Simulation summary

r²SCAN run on Ni3RhGe4 (space group Pm) finished: reflectance (λ = 450 nm) = 49 %, reflectance (λ = 550 nm) = 52 %, reflectance (λ = 633 nm) = 53 %, reflectance (λ = 650 nm) = 53 %
r²SCAN+rVV10 run on Cs₃Mg₂Cl₇ (space group I4/mmm) finished: hole effective mass mh* in the (001) plane = 3.7 m0, effective mass of holes in the c direction = 46 m0
r²SCAN run on ZrPtCuSi2 (space group I-4m2) finished: bulk modulus K = 178 GPa
r²SCAN run on HoCu4Au (space group F-43m) finished: electric field gradient (EFG) Vzz at holmium nuclei = 0.00 ×10²¹ V/m², electric field gradient (EFG) Vzz at copper nuclei = -3.78 ×10²¹ V/m², η of the EFG at Cu = 0.00, size of the Cu NMR quadrupolar coupling CQ = 20.1 MHz, highest-frequency Cu NQR line = 10.1 MHz, electric field gradient (EFG) Vzz at gold nuclei = 0.00 ×10²¹ V/m²
r²SCAN run on Mg₂NbIr₂ (space group Cmmm), Ir-193 Moessbauer spectrometry finished: isomeric shift of iridium referred to Ir metal = 0.80 mm/s
r²SCAN run on YScAg₂ (space group P4/mmm) finished: rigidity modulus = 30.3 GPa, E = 80.6 GPa, negative ratio of transverse to axial strain = 0.33, D_calc = 6.65 g/cm3, B = 79.4 GPa, Ranganathan–Ostoja-Starzewski anisotropy index = 0.31
r²SCAN run on Mn4Fe3Ga2 (space group P-1) finished: second-order elastic constant C11 = 209 GPa, second-order elastic constant C12 = 31.8 GPa, second-order elastic constant C13 = 63.1 GPa, second-order elastic constant C22 = 229 GPa, second-order elastic constant C23 = 48.6 GPa, second-order elastic constant C33 = 215 GPa
r²SCAN run on Rh₂AlSi (space group Cmcm) finished: rigidity modulus = 75.1 GPa, E = 201 GPa, negative ratio of transverse to axial strain = 0.34, D_calc = 8.06 g/cm3, B = 204 GPa, Ranganathan–Ostoja-Starzewski anisotropy index = 0.95
r²SCAN+rVV10 run on C₁₂H₁₁BrN₂O₂ (space group P1̄) finished: n(N 2p) per atom summed over filled states = 3.5, nitrogen 2p band centre (filled states only, valence band top at zero) = -4.70 eV, n(Br 4p) per atom summed over filled states = 5.0, bromine 4p band centre (filled states only, valence band top at zero) = -2.57 eV
r²SCAN run on CaIr2Zn3 (space group P6/mmm) finished: absorption cross section per particle volume (C_abs/V) for a small sphere immersed in water, 400 to 700 nm = 25 μm²/μm³, absorption cross section per particle volume (C_abs/V) for a small sphere immersed in water, 700 to 1350 nm = 3.2 μm²/μm³
r²SCAN run on rhombohedral beta-CuSCN finished: n(S 3p) per atom summed over filled states = 4.4, sulfur 3p band centre (filled states only, valence band top at zero) = -5.26 eV
r²SCAN run on Sr₂RhPd₃Ge₄ (space group P4̄m2) finished: n(Rh 4d) per atom summed over filled states = 8.4, EF-referenced center of mass of the occupied Rh 4d partial DOS = -2.70 eV, n(Pd 4d) per atom summed over filled states = 9.3, EF-referenced center of mass of the occupied Pd 4d partial DOS = -3.63 eV, n(Ge 4s) per atom summed over filled states = 1.5, EF-referenced center of mass of the occupied Ge 4s partial DOS = -8.73 eV
HSE06 run on Na₄ScIn₃S₈ (space group R3̄m) finished: calculated band gap = 2.61 eV
r²SCAN run on Nb₁₄RhPd (space group Cmmm) finished: unscreened Drude plasma frequency ħω_p = 5.12 eV, smallest principal value of unscreened ħω_p = 4.49 eV, energy of the lowest-lying plasmon = 11.34 eV, Q_LSP (−ε′/ε″) at 633 nm = 0.43, solar absorptance at zero transmittance = 30 %, daylight transmission at 10 nm thickness = 18 %
r²SCAN run on LaNiBC (space group P4/nmm) finished: n(La 5d) per atom summed over filled states = 1.9, EF-referenced center of mass of the occupied La 5d partial DOS = -3.19 eV, n(La 4f) per atom summed over filled states = 0.2, EF-referenced center of mass of the occupied La 4f partial DOS = -2.10 eV, n(Ni 3d) per atom summed over filled states = 8.8, EF-referenced center of mass of the occupied Ni 3d partial DOS = -1.93 eV
r²SCAN run on BaMg₁₁Al (space group C2/m) finished: bulk modulus K = 37 GPa